First-principles data

| crystal | system | theory | remark | atom-averaged electrostatic potential of layer 2 minus that of layer 1 (counting from the bottom) [mV] | atom-averaged electrostatic potential of layer 3 minus that of layer 2 (counting from the bottom) [mV] | atom-averaged electrostatic potential of layer 4 minus that of layer 3 (counting from the bottom) [mV] | atom-averaged electrostatic potential of layer 5 minus that of layer 4 (counting from the bottom) [mV] |
|---|---|---|---|---|---|---|---|
| 5-layer-thick MoS2 film stacked AbA-BcB-AbA-BaB-AbA | stacking written from the bottom layer up, anion sites capitalized | HSE06 on r2SCAN+rVV10 geometries | not checked against measurements | -42.6 | 50.0 | -0.5 | -6.4 |
| 5-layer stack of BN in Ab Bc Ab Ba Ab stacking | stacking written from the bottom layer up, anion sites capitalized | DFT-LDA | not checked against measurements | 157.7 | -139.2 | -2.7 | -17.0 |
| 5-layer stack of WSe2 in AbA BcB CaC AbA BaB stacking | stacking written from the bottom layer up, anion sites capitalized | rev-vdW-DF2 | not checked against measurements | -42.6 | -53.3 | -52.7 | -10.8 |
| 5-monolayer-thick WS2 film stacked AbA/BcB/AbA/BaB/AcA from bottom to top | stacking written from the bottom layer up, anion sites capitalized | rev-vdW-DF2 | not checked against measurements | -51.5 | 59.9 | -0.1 | -68.3 |